Simulation summary

1. Al1 Ga1 Li1 in Cmcm: DFT (PBE) theoretical density 3.51 g cm⁻³, E_compound − E_competing phases 24 meV/atom, crystal binding energy relative to isolated atoms 2.75 eV per atom, D(E_F) 0.25 per eV per atom
2. Al1 F6 Li1 Rb2 in P4/mmm: r2SCAN meta-GGA theoretical density 3.88 g cm⁻³, crystal binding energy relative to isolated atoms 4.61 eV per atom
3. K1 Sb1 Te2 in R3̄m: r²SCAN+rVV10 theoretical density 4.93 g cm⁻³, E_compound − E_competing phases -12 meV/atom, crystal binding energy relative to isolated atoms 2.79 eV per atom
4. O4 Sm1 V1 in Ia3̄d: r2SCAN meta-GGA theoretical density 5.33 g cm⁻³, E_compound − E_competing phases 143 meV/atom
5. C2 Ti1 W1 in P6₃/mmc: r2SCAN meta-GGA theoretical density 10.50 g cm⁻³, crystal binding energy relative to isolated atoms 7.57 eV per atom, D(E_F) 0.09 per eV per atom
6. Cl3 Pd1 in Immm: r²SCAN+rVV10 theoretical density 4.10 g cm⁻³, E_compound − E_competing phases 38 meV/atom, crystal binding energy relative to isolated atoms 2.72 eV per atom
7. LiN in Immm: r2SCAN meta-GGA theoretical density 1.91 g cm⁻³, E_compound − E_competing phases -40 meV/atom, D(E_F) 0.18 per eV per atom
8. H1 Li2 Pt1 in R3̄m: r2SCAN meta-GGA theoretical density 8.15 g cm⁻³, E_compound − E_competing phases 19 meV/atom, crystal binding energy relative to isolated atoms 3.33 eV per atom, D(E_F) 0.15 per eV per atom
9. Sr2CaCl6 in P-62m: r²SCAN+rVV10 theoretical density 3.31 g cm⁻³, crystal binding energy relative to isolated atoms 4.43 eV per atom
10. Ca1 N2 Se2 Th2 in R3̄m: r2SCAN meta-GGA theoretical density 7.51 g cm⁻³, E_compound − E_competing phases 4 meV/atom, crystal binding energy relative to isolated atoms 6.32 eV per atom
11. Ba1 Bi2 Li4 Te1 in P4/mmm: r²SCAN+rVV10 theoretical density 5.57 g cm⁻³, E_compound − E_competing phases 16 meV/atom, crystal binding energy relative to isolated atoms 2.97 eV per atom
12. Ga1 Ge1 Mg1 in P6̄2m: r2SCAN meta-GGA theoretical density 4.85 g cm⁻³, crystal binding energy relative to isolated atoms 2.84 eV per atom, D(E_F) 0.39 per eV per atom
13. H2 Ir1 La1 Ni1 in P6̄m2: r2SCAN meta-GGA theoretical density 10.37 g cm⁻³, E_compound − E_competing phases 184 meV/atom, crystal binding energy relative to isolated atoms 4.48 eV per atom, D(E_F) 0.27 per eV per atom
14. Ca1 Cu1 H3 in Pm3̄m: r2SCAN meta-GGA theoretical density 3.82 g cm⁻³, E_compound − E_competing phases 42 meV/atom, crystal binding energy relative to isolated atoms 2.96 eV per atom, D(E_F) 0.04 per eV per atom
15. Cd1 I1 Sb1 Se2 in C2/m: r2SCAN meta-GGA theoretical density 5.80 g cm⁻³, E_compound − E_competing phases 15 meV/atom, crystal binding energy relative to isolated atoms 2.49 eV per atom
16. Bi2 S4 Sn1 in R3̄m: r2SCAN meta-GGA theoretical density 5.94 g cm⁻³, E_compound − E_competing phases 45 meV/atom, crystal binding energy relative to isolated atoms 3.21 eV per atom